Simulation summary

Zr5Nb (space group Cmmm)
functional: DFT-r2SCAN
Zr-4d N(E_F) per eV per Zr atom: 1.26
Nb-4d N(E_F) per eV per Nb atom: 1.72

ZrFeSi2 (space group Cmce)
functional: DFT-r2SCAN
Zr-4d N(E_F) per eV per Zr atom: 0.57
Fe-3d N(E_F) per eV per Fe atom: 0.84
Si-3p N(E_F) per eV per Si atom: 0.15

YSc2Hf (space group C2/m)
functional: DFT-r2SCAN
Y-4d N(E_F) per eV per Y atom: 0.97
Sc-3d N(E_F) per eV per Sc atom: 0.83
Hf-5d N(E_F) per eV per Hf atom: 0.75

Nb6Mo5Mn (space group Immm)
functional: DFT-r2SCAN
Nb-4d N(E_F) per eV per Nb atom: 0.46
Mo-4d N(E_F) per eV per Mo atom: 0.51
Mn-3d N(E_F) per eV per Mn atom: 0.95

Zr6C2ON3 (space group C2/m)
functional: DFT-r2SCAN
Zr-4d N(E_F) per eV per Zr atom: 0.38
C-2p N(E_F) per eV per C atom: 0.072
O-2p N(E_F) per eV per O atom: 0.063
N-2p N(E_F) per eV per N atom: 0.076

Zr2WRu5B2 (space group P4/mbm)
functional: DFT-r2SCAN
Zr-4d N(E_F) per eV per Zr atom: 0.37
W-5d N(E_F) per eV per W atom: 0.31
Ru-4d N(E_F) per eV per Ru atom: 0.16
B-2p N(E_F) per eV per B atom: 0.039

Mg2Pd5Sn (space group Pbam)
functional: DFT-r2SCAN
Pd-4d N(E_F) per eV per Pd atom: 0.12
Sn-5s N(E_F) per eV per Sn atom: 0.070
Sn-5p N(E_F) per eV per Sn atom: 0.34

RhPt3B2 (space group Pm)
functional: DFT-r2SCAN
Rh-4d N(E_F) per eV per Rh atom: 0.50
Pt-5d N(E_F) per eV per Pt atom: 0.25
B-2p N(E_F) per eV per B atom: 0.11

Ba6IrBi2 (space group P21/c)
functional: r2SCAN+rVV10
Ba-5d N(E_F) per eV per Ba atom: 0.25
Ir-5d N(E_F) per eV per Ir atom: 0.066
Bi-6s N(E_F) per eV per Bi atom: 0.004
Bi-6p N(E_F) per eV per Bi atom: 0.084

Ti5TaAl2 (space group Pbam)
functional: DFT-r2SCAN
Ti-3d N(E_F) per eV per Ti atom: 0.87
Ta-5d N(E_F) per eV per Ta atom: 0.72
Al-3p N(E_F) per eV per Al atom: 0.19

La3Pd2Sn4 (space group C2/m)
functional: DFT-r2SCAN
La-5d N(E_F) per eV per La atom: 0.73
La-4f N(E_F) per eV per La atom: 0.063
Pd-4d N(E_F) per eV per Pd atom: 0.25
Sn-5s N(E_F) per eV per Sn atom: 0.019
Sn-5p N(E_F) per eV per Sn atom: 0.31

MgHf3Co4 (space group R-3m)
functional: DFT-r2SCAN
Hf-5d N(E_F) per eV per Hf atom: 0.37
Co-3d N(E_F) per eV per Co atom: 0.18